## α-alumina (R-3c), complex formed by silicon on the aluminum site and nitrogen on the oxygen site (Si_Al–N_O), charge -1, spin 1/2, about C1 symmetry, nucleus: O with 3 Al at 1.77 to 1.89 Å, 2.49 Å from the atom with the most spin
r2SCAN on HSE06 geometries results
remark: this charge is never the stable one; in a test radical the isotropic part was over 25% off the all-electron value
¹⁷O Fermi contact term: -107 MHz
anisotropic ¹⁷O hyperfine coupling constant b (A∥ = a + 2b): -12.7 MHz

## amorphous gallium zinc oxide with an atomic Ga:Zn ratio of 1:1, Zn atom (bonded to 4 O; 3.66 Å from the defect) at an O vacancy holding one H (charge +1; as H on metal; the missing O was bonded to 1 Ga and 3 Zn; nearest metals Ga at 1.9 Å, Zn at 2.1 Å, Zn at 2.7 Å, Ga at 2.8 Å and Zn at 3.1 Å)
HSE06 on r2SCAN geometries results
remark: such values missed their lab check; a learned potential made the glass; the sign means little, as η is near 1
C_Q(⁶⁷Zn): 15.2 MHz

## scandium trialuminide (Al3Sc) (Pm-3m), L1₂, (110) plane, [1-10] shear direction, other stresses zero
r2SCAN results
true (Cauchy) shear stress when sheared by 19.2%: 10.4 GPa
true (Cauchy) shear stress when sheared by 21%: 10.1 GPa

## alpha-quartz silica, complex formed by tin on the silicon site and nitrogen on the oxygen site (Sn_Si–N_O), energetically preferred configuration in each charge state
HSE06 results
remark: the supercell may bias an open shell's anisotropy; not checked against measurements
ΔE^f (q = 0, hydrostatic, ΔV/V0 = -1.5%): 49 meV
ΔE^f (q = 0, hydrostatic, ΔV/V0 = +1.5%): -44 meV
change in defect formation energy at -2% biaxial strain in the (001) plane for charge state 0: 124 meV
change in defect formation energy at +2% biaxial strain in the (001) plane for charge state 0: -107 meV
strain-induced shift in formation energy for the lowest-energy defect orientation, uniaxial stress along [100], -1% strain, q = 0: -3 meV
strain-induced shift in formation energy for the lowest-energy defect orientation, uniaxial stress along [100], +1% strain, q = 0: -51 meV

## β-silicon nitride, complex formed by hydrogen at an interstitial site and the nitrogen vacancy (H_i–V_N), 3-fold Si-coordinated N site, mean distance 1.74 Å, total magnetic moment 1 μB for q = -1 and 0 μB for q = -2, metastable configuration for q = -2
HISS results
remark: one charge is never the lowest (negative U); such values missed their lab check
vertical emission energy for recombination of a conduction band electron with the defect in charge state -1: 0.79 eV
vertical electron photoionization energy of the defect in charge state -2: 3.17 eV
vertical emission energy for radiative capture of a hole by the defect in charge state -2: 3.45 eV
vertical excitation energy from the VBM to the defect level, initial charge state -1: 5.83 eV

## bixbyite indium oxide, complex formed by tungsten on the indium site and nitrogen on the oxygen site (W_In–N_O), energetically preferred configuration in each charge state
DD-r2SCAN results
remark: not checked against measurements
minimum eigenvalue of the elastic dipole tensor P(q = +2), electron chemical potential at the VBM (positive for a defect that expands the host): -2.7 eV
elastic dipole tensor, middle principal component, q = +2, EF at VBM, positive if the defect expands the lattice: -2.5 eV
elastic dipole tensor, max. principal value (q = +2, EF at VBM, > 0 for expansion): 0.0 eV

## chlorine-modified reconstructed m-HfO2(001), with O replaced by 2 Cl (0.9 per 100 Å²), recoil ejection of HfCl from the surface, whole HfCl group kicked along the outward surface normal, 4 Hf–O bonds to the surface, group's Hf atom 1.77 Å below the topmost atom, 1.06 nm² cell, 0 K
RPBE on r2SCAN geometries results
remark: not checked against measurements
unrelaxed removal energy of neutral HfCl (all atoms fixed): 16.63 eV

## a-HfAl2O5, one triplet O2 molecule, lowest-energy solute site in one amorphous cell, centred 1.35 Å from the nearest atom of the solute-free host, minimum solute–host separation r(O–Al) = 2.11 Å
r2SCAN+rVV10 results
remark: not checked against measurements; a learned potential made the glass; bonds of the glass change; the search can miss sites where the gas takes an electron or reacts
ΔE_sol (free gas → dissolved state, negative if exothermic): 1.35 eV
ZPE correction to the solution energy: 0.06 eV

## a-InGaZnO4 functionalized with OH at 6.9 groups/nm², C atom (bonded to 3 H and N; C-N 1.48 Å; one of 2 alike) of intact adsorbed Hf(NEtMe)4, coverage = 0.43/nm2
r2SCAN ΔSCF on r2SCAN+rVV10 geometries results
remark: not checked against measurements; one small patch, and a learned potential made the glass; the surface is metastable, as it has a lower form; at best metastable, as a reacted form is lower
C 1s core-level shift (CLS) vs. C bonded to 3 H and N in gas-phase TEMAH, averaged over 4 such atoms: -0.31 eV
initial-state term of the C 1s BE shift, ref. C bonded to 3 H and N in gaseous Hf(NEtMe)4 (average of 4 such atoms): 0.61 eV
C 1s CLS final-state contribution (ref. C bonded to 3 H and N, gaseous Hf(NEtMe)4, mean over 4 such atoms): -0.92 eV

## near-interface Ga vacancy in a pseudomorphic Al0.5Ga0.5N/GaN(0001) heterostructure, 4.2 Å into the GaN from interface 2 (N-face (000-1) GaN against Al0.5Ga0.5N), site bonded to 4 N
HSE06 results
remark: one site in one model; a metastable level; the defect moves or rebonds away from this site; a broken-symmetry spin state; this method missed its lab check; includes rebonding
vertical transition level relative to the valence band maximum of GaN, q = +2 → +1: 1.98 eV
Franck-Condon shift in the final state of the +2 → +1 charge transition: 1.05 eV
mass-weighted structural difference between the equilibrium geometries in charge states +2 and +1: 12.0 amu^½ Å

## amorphous gallium zinc oxide with an atomic Ga:Zn ratio of 1:5, H atom (neighbours Zn at 1.67 Å (which has 2 O), Zn at 1.88 Å (3 O), Zn at 2.04 Å (4 O); nearest O at 2.52 and 2.64 Å) at an O vacancy holding two H (charge 0; as two H on metals; the missing O was bonded to 1 Ga and 3 Zn; nearest metals Zn at 1.6 Å, Ga at 2.0 Å, Zn at 2.2 Å, Zn at 2.3 Å and Ga at 3.3 Å)
HSE06 on r2SCAN geometries results
remark: such values missed their lab check, which had only other elements; a learned potential made the glass
²H quadrupolar coupling constant (C_Q): 0.042 MHz
η (EFG): 0.70

## SiHI2 on Ni-terminated δ-Ni2Si(100) (b < a < c setting) with 2.9 CH2CHCH2 nm⁻² preadsorbed, A = 1.05 nm²
r2SCAN+rVV10//rev-vdW-DF2 results
remark: the same calculation in rev-vdW-DF2 missed its lab check on clean surfaces; the layer rearranges into a higher form than its reference, and a lower one may exist
ΔE_form with HI, SiH4 and H2 gases as the energy reference: -3.24 eV